First-principles data

Cu3GaO3 (P-1) by DFT-r2SCAN -> formation energy -0.9 eV per atom